Calculated properties

## Cd7HgS7Se (space group R3m), neutral Se-on-S antisite (site 6 of 7), 48-atom cell, from the pure elements
MS1 results
remark: doubtful: it includes the strain energy of another functional's geometry
ΔE_f: 0.13 eV

## HfZrPt2S8 (space group P2/m)
HSE06+D3 results
computed energy band gap: 1.50 eV

## Zr2TiPdTe8 (space group No. 6)
r2SCAN+rVV10 results
formation energy per atom: -0.78 eV per atom

## Hf3GaN2 (space group P63/mmc)
PBEsol+SOC results
density of electronic states g(E) within roughly 0.4 eV on either side of the Fermi level: 0.377 states/eV per atom

## RbKCaH4(100) surface (space group No. 107), 6.6 Å thin film
HSE06 results
computed direct gap E_g,dir: 3.965 eV

## CaRuP (space group No. 129)
PET-OMAD-S (machine-learned potential) results
Voigt–Reuss–Hill shear modulus: 60.24 GPa
E_Hill: 145.9 GPa
elastic stiffness c11: 216.7 GPa
elastic stiffness c12: 56.94 GPa
elastic stiffness c13: 48.64 GPa
elastic stiffness c33: 88.45 GPa

## GaAl5P6 (space group P31m), neutral Al vacancy (site 1 of 2), 36-atom cell
LDA results
remark: doubtful: the moment doesn't fit the electron count, so bands are partly filled on this k-mesh
total spin magnetic moment of the cell: 1.5 μ_B
highest spin magnetic moment among all atomic sites: 0.211 μ_B

## Fe7Co (space group No. 69)
PBEsol+DMFT results
largest persistent d-electron local moment in the paramagnet: 0.758 μ_B
largest instantaneous d-shell moment m_inst: 1.968 μ_B
m*/m_band: 2.005

## corundum-type In2O3 (space group No. 167), Au_In, with 6.25% gold
PBEsol results
remark: doubtful: the k-mesh, or the interpolation on it, may be too coarse
total spin magnetic moment of the cell: 1.926 μ_B
highest spin magnetic moment among all atomic sites: 0.795 μ_B

## Mg2VBr6 (space group No. 12), nanosheet, 1 layer thick
HSE06+D3(BJ) results
VBM depth below vacuum: 6.52 eV

## LaIn2BiSe4 (space group No. 10), neutral Va_Se (next to 2 Bi, 3 In and 1 La), 32-atom supercell, elemental reference states
HSE06 results
remark: doubtful: it includes the strain energy of another functional's geometry
ΔE_f: 2.17 eV

## Hf2TiC2(001) surface (space group No. 12), 5.9 Å thin film
r²SCAN results
average nearest-neighbor distance: 2.096 angstrom
extent of the slab's atomic coordinates along the surface normal: 4.535 angstrom
minimum atomic pair distance r_min: 1.933 angstrom